First-principles data

| crystal | space group | case | functional | remark | QB(Bi, TS) from Bader charge analysis [e] | local magnetic moment on Bi in the transition state [Bohr magnetons] | saddle-point relaxation volume [Å^3] | shortest Bi-N interatomic distance at the saddle point [angstrom] | shortest Bi-Mo interatomic distance at the saddle point [angstrom] |
|---|---|---|---|---|---|---|---|---|---|
| MoN | Pnma | vacancy-mediated migration of Bi, Mo-site substitution plus Mo vacancy, b < c < a cell convention | r²SCAN | a structure wasn't relaxed in its final electronic state | 1.47 | 0.03 | 9.7 | 2.25 | 2.68 |